DFT results

compound	symmetry	system	functional	remark	result
diamond cubic silicon	Fd$\bar{3}$m	monovacancy neighboring a H interstitial (V$_{Si}$–H$_{i}$), charge +1, C3v symmetry, local vibrational mode: the highest of 2, mainly a stretch of Si-H	r2SCAN	-	harmonic wavenumber 2196 cm-1; harmonic wavenumber (64-site cell, one k-point) 2153 cm-1; harmonic wavenumber (D in place of the defect's H) 1578 cm-1; harmonic wavenumber (³⁰Si in place of ²⁸Si at a Si 1.48 Å from the defect's H) 2193 cm-1
SiO$_{2}$(101) (α-cristobalite, 4.9 single silanols/nm²)	-	band of the antisymmetric Si-O stretch of O bonded to two Si (one mode per cell) at the reacting site after the step O-H* + Si(nPr)Cl3 → O-SiCl3* + C3H8, cell covering 1.6 square nanometres	rev-vdW-DF2	such values missed their lab check in r2SCAN+rVV10; the product may have lower forms	harmonic wavenumber 1080 cm-1